Computed values

trigonal Fe3Co4Ni2Si3 (space group P-3m1, No. 164) / LDA / electronic density of states near the Fermi level (within about 0.4 eV): 1.069 states/eV per atom / electron spin polarization in an energy window around E_F: -53.89 % / largest atomic spin magnetic moment: 2.630 μB
Sn2Si4C3Ge3 (space group Cm), +2.4% biaxial strain in the (010) plane / PBEsol / electronic density of states near the Fermi level (within about 0.4 eV): 0.264 states/eV per atom / energy relative to the unstrained structure: 10.81 meV atom⁻¹ / mean biaxial stress (tension positive): 3.029 GPa
Ruddlesden-Popper Sr3Mo2O7 / LAK / electronic density of states near the Fermi level (within about 0.4 eV): 0.379 states/eV per atom
hexagonal Mo2Ni3P (space group P63/mmc, No. 194), (10-10)-plane biaxial strain: -0.75% / LDA / electronic density of states near the Fermi level (within about 0.4 eV): 0.836 states/eV per atom
orthorhombic MoAsI (space group Pnma, No. 62), (001)-plane biaxial strain: +0.5% / PBE+D3(BJ) / electronic density of states near the Fermi level (within about 0.4 eV): 0.595 states/eV per atom / energy relative to the unstrained structure: 0.540 meV atom⁻¹ / mean biaxial stress (tension positive): 0.755 GPa
trigonal dichromium tritelluride (Cr2Te3) (space group P-31c, No. 163), (0001)-plane biaxial strain: +3% / PBEsol (remark: doubtful: the average over energy may be far from the value at the Fermi level itself, and can even change the other way) / electronic density of states near the Fermi level (within about 0.4 eV): 0.401 states/eV per atom
Mo3AlC2 MAX phase, ε_biax = +2.4% in the (0001) plane, all other strains zero / r2SCAN+rVV10 / electronic density of states near the Fermi level (within about 0.4 eV): 0.721 states/eV per atom
monoclinic Ti2Sn2S5Te3 (space group Pm, No. 6), (001)-plane biaxial strain: -2.4% / LDA / electronic density of states near the Fermi level (within about 0.4 eV): 0.364 states/eV per atom
monoclinic IrPdNi6Si8 (space group Pm, No. 6) / PBEsol / electronic density of states near the Fermi level (within about 0.4 eV): 0.277 states/eV per atom
Hf2VSnSe8 (space group P-3m1), +1.5% shear strain between [11-20] and [1-100] / PBE+D3(BJ) / electronic density of states near the Fermi level (within about 0.4 eV): 0.310 states/eV per atom / electron spin polarization in an energy window around E_F: 57.80 % / largest atomic spin magnetic moment: 1.354 μB / energy relative to the unstrained structure: 0.592 meV atom⁻¹ / σ_shear: 0.576 GPa
orthorhombic V6O7F5 (space group Amm2, No. 38), ordered Amm2 structure with 43% unlike-atom pairs / PBEsol / electronic density of states near the Fermi level (within about 0.4 eV): 0.451 states/eV per atom / electron spin polarization in an energy window around E_F: 90.23 % / largest atomic spin magnetic moment: 1.620 μB / configurational energy relative to the ordered Amm2 structure containing 62% unlike pairs: -54.85 meV atom⁻¹
orthorhombic Nb2WMoS8 (space group Pmm2, No. 25) / r2SCAN (remark: doubtful: the average over energy may be far from the value at the Fermi level itself, and can even change the other way) / electronic density of states near the Fermi level (within about 0.4 eV): 0.413 states/eV per atom